{"compound": "clean TiN(100)", "system": "reaction [C6H6N]* + ZnEt2 → Et* + [C6H6N]ZnEt (ZnEt2 = diethylzinc) at a full inhibitor layer of aniline (bound by aniline → C6H6N* + ½ H2; 4.5 per nm²), 10 Pa gas pressure, 1.78 nm² cell", "method": "transition-state theory on rev-vdW-DF2//r2SCAN+rVV10", "remark": "not checked against measurements; from a constrained structure, not a true saddle; with estimated vibrations", "log10 of the net turnover frequency in s⁻¹ at 150 °C, neglecting competing reactions": -22.2, "log10 of the net turnover frequency in s⁻¹ at 250 °C, neglecting competing reactions": -17.9, "log10 of the net turnover frequency in s⁻¹ at 350 °C, neglecting competing reactions": -14.9}
{"compound": "amorphous HfO2 with 6.7 OH per nm², carrying the product of Ru(dmbd)(CO)3 → Ru(dmbd)(CO)2* + CO", "system": "reaction Ru(dmbd)(CO)2* + H2 → RuH(CO)2(dmbd·H)*, 1.19 nm² cell, gas at 10 Pa", "method": "transition-state theory on HSE06-D3(BJ)//r2SCAN+rVV10", "remark": "not checked against measurements; one patch of a glass that a learned potential made; the precursor's own reaction is doubtful", "log10 of the net turnover frequency in s⁻¹ at 150 °C, neglecting competing reactions": -15.6, "log10 of the net turnover frequency in s⁻¹ at 250 °C, neglecting competing reactions": -12.1, "log10 of the net turnover frequency in s⁻¹ at 350 °C, neglecting competing reactions": -9.8, "log10 of the net turnover frequency in s⁻¹ at 450 °C, neglecting competing reactions": -8.2}
{"compound": "dehydrated amorphous SiO₂ with 1.4 free OH groups per nm² and strained, exposed Si atoms", "system": "reaction Ru(EtCp)2 → RuC14H17* + H* (Ru(EtCp)2 = bis(ethylcyclopentadienyl)ruthenium) at a full inhibitor layer of aniline (bound by aniline → C6H6N* + H*; 1.4 per nm²), 10 Pa gas pressure, 1.45 nm² cell", "method": "transition-state theory on r2SCAN+rVV10", "remark": "not checked against measurements; one patch of a glass that a learned potential made; the product can fall back, so it assumes a further step that takes 1 s; the slab has a lower form; with estimated vibrations", "log10 of the net turnover frequency in s⁻¹ at 150 °C, neglecting competing reactions": -22.0, "log10 of the net turnover frequency in s⁻¹ at 250 °C, neglecting competing reactions": -20.9, "log10 of the net turnover frequency in s⁻¹ at 350 °C, neglecting competing reactions": -20.1}
{"compound": "bare (0001) face of ruthenium", "system": "reaction Ru(acac)3 → Ru(acac)2* + acac* (Ru(acac)3 = tris(acetylacetonato)ruthenium) at a full inhibitor layer of butanethiol (bound by BuSH → C4H9S* + ½ H2; 5.7 per nm²), less one molecule per cell,, 10 Pa gas pressure, 1.57 nm² cell", "method": "transition-state theory on rev-vdW-DF2//r2SCAN+rVV10", "remark": "not checked against measurements; a structure isn't fully relaxed; a surface atom is drawn up, over an unknown barrier; from a constrained structure, not a true saddle; the final products' energy is unknown; with estimated vibrations", "log10 of the net turnover frequency in s⁻¹ at 150 °C, neglecting competing reactions": -71.6, "log10 of the net turnover frequency in s⁻¹ at 250 °C, neglecting competing reactions": -59.3, "log10 of the net turnover frequency in s⁻¹ at 350 °C, neglecting competing reactions": -50.9}
{"compound": "bare (111) face of copper", "system": "reaction Ru(tmm)(CO)3 → Ru(tmm)(CO)2* + CO* (Ru(tmm)(CO)3 = tricarbonyl(trimethylenemethane)ruthenium) at a full inhibitor layer of 1,3-diisopropylimidazol-2-ylidene (bound by IiPr → IiPr*; 1.3 per nm²), less one molecule per cell,, 10 Pa gas pressure, 1.48 nm² cell", "method": "transition-state theory on optB88-vdW//r2SCAN+rVV10", "remark": "not checked against measurements; the product can fall back, so it assumes a further step that takes 1 s; with estimated vibrations", "log10 of the net turnover frequency in s⁻¹ at 150 °C, neglecting competing reactions": 2.1, "log10 of the net turnover frequency in s⁻¹ at 250 °C, neglecting competing reactions": -0.7, "log10 of the net turnover frequency in s⁻¹ at 350 °C, neglecting competing reactions": -2.7}
{"compound": "bare (110) face of tungsten", "system": "reaction HfCp2Cl2 → Hf(C5H5)2Cl* + Cl* (HfCp2Cl2 = dichlorobis(cyclopentadienyl)hafnium) at a full inhibitor layer of aniline (bound by aniline → C6H6N* + ½ H2; 2.7 per nm²), 10 Pa gas pressure, 1.48 nm² cell", "method": "transition-state theory on optB88-vdW//r2SCAN+rVV10", "remark": "not checked against measurements; from a constrained structure, not a true saddle; the product can fall back, so it assumes a further step that takes 1 s; the top may be a constrained point on the way into the layer; with estimated vibrations", "log10 of the net turnover frequency in s⁻¹ at 150 °C, neglecting competing reactions": -2.9, "log10 of the net turnover frequency in s⁻¹ at 250 °C, neglecting competing reactions": -5.2, "log10 of the net turnover frequency in s⁻¹ at 350 °C, neglecting competing reactions": -6.7}
{"compound": "amorphous Al₂O₃ surface with an OH density of 7.2 nm⁻²", "system": "reaction [C4H10O3P]* + Mo(PhEt)2 → [C4H10O3P]Mo(PhEt)* + PhEt (Mo(PhEt)2 = bis(ethylbenzene)molybdenum) at a full inhibitor layer of butylphosphonic acid (bound by BuPO3H2 + OH* → PC4H10O3* + H2O; 5.4 per nm²), less one molecule per cell,, 10 Pa gas pressure, 1.11 nm² cell", "method": "transition-state theory on r2SCAN+rVV10", "remark": "not checked against measurements; crowded by its periodic images; from a constrained structure, not a true saddle; one patch of a glass that a learned potential made; the products lie above the transition state; the reference layer relaxed to a lower form; the separated products may be too high; the slab has a lower form; with estimated vibrations", "log10 of the net turnover frequency in s⁻¹ at 150 °C, neglecting competing reactions": -21.9, "log10 of the net turnover frequency in s⁻¹ at 250 °C, neglecting competing reactions": -18.1, "log10 of the net turnover frequency in s⁻¹ at 350 °C, neglecting competing reactions": -15.5}
{"compound": "Mo(110), with half a layer of O in threefold hollows (2×1)", "system": "reaction MoO2Cl2 → MoO2Cl* + Cl* at a full inhibitor layer of (dimethylamino)trimethylsilane (bound by SiMe3(NMe2) → SiC3H9* + C2H6N*; 1.1 per nm²), less one molecule per cell,, 1.82 nm² cell, gas at 10 Pa", "method": "transition-state theory on optB88-vdW//r2SCAN+rVV10", "remark": "not checked against measurements; an unconfirmed saddle; the product can fall back, so it assumes a further step that takes 1 s; with estimated vibrations", "log10 of the net turnover frequency in s⁻¹ at 250 °C, neglecting competing reactions": -2.5, "log10 of the net turnover frequency in s⁻¹ at 400 °C, neglecting competing reactions": -2.1, "log10 of the net turnover frequency in s⁻¹ at 550 °C, neglecting competing reactions": -2.0}
{"compound": "4H-SiC(0001), with one H on each top Si atom", "system": "reaction Ru(tmm)(CO)3 → Ru(tmm)(CO)2* + CO (Ru(tmm)(CO)3 = tricarbonyl(trimethylenemethane)ruthenium), 0.98 nm² cell, gas at 10 Pa", "method": "transition-state theory on HSE06-D3(BJ)//r2SCAN+rVV10", "remark": "r2SCAN+rVV10 missed its lab check on sticking probabilities; on the hexagonally stacked one of this polytype's two terraces", "log10 of the net turnover frequency in s⁻¹ at 150 °C, neglecting competing reactions": -16.8, "log10 of the net turnover frequency in s⁻¹ at 250 °C, neglecting competing reactions": -13.3, "log10 of the net turnover frequency in s⁻¹ at 350 °C, neglecting competing reactions": -11.0, "log10 of the net turnover frequency in s⁻¹ at 450 °C, neglecting competing reactions": -9.2}